Computed values

Task: estimate the PBEsol result for orthorhombic NiTiGe₂ [Pmn2₁, no. 31].
Answer: longest Ti–neighbour distance in the first coordination sphere 2.654 Å

Q: What does MACE-MPA-0 (machine-learned potential) give for orthorhombic Sn₂Zn₃Ni₃ [Pmm2, no. 25]?
A: The lowest zone-center optical phonon frequency (negative if imaginary) is 43.46 cm-1.

Task: estimate the SevenNet-l3i5 (machine-learned potential) result for rhombohedral NiFeBi₂O₆ [R3, no. 146] (+2.25% axial strain in the [0001] direction).
Answer: volume 13.0 Å³ per atom

Task: estimate the rSCAN result for cubic Pd₂HoCa [Fm3̄m, no. 225] (remark: not the ground state).
Answer: net magnetization 0.93 Bohr magnetons per atom

Task: estimate the PBE result for tetragonal ordered Cd₀.₅Zn₀.₅Te [P4̄m2, no. 115] (-1.6% axial strain in the [001] direction) (remark: doubtful).
Answer: static dielectric constant ε_0 12.9

Q: What does PBEsol give for orthorhombic WSnO₅ [Amm2, no. 38] (biaxial ε_∥ = -2%, (010) plane)?
A: The longest O–neighbour distance in the first coordination sphere is 2.050 Å and the strain perpendicular to the (010) plane is 1.273 %.

Task: estimate the PBE result for trigonal Sn₂GeSeTe₂ [P3̄m1, no. 164] (biaxial ε_∥ = -0.8%, (0001) plane) (remark: doubtful).
Answer: E(ε) − E(0) 0.860 meV/atom

Q: What does PBEsol give for rhombohedral ordered Ge₀.₁₂₅Si₀.₈₇₅ [R3m, no. 160] (biaxial ε_∥ = -1.6%, (0001) plane)?
A: The volume is 19.8 Å³ per atom.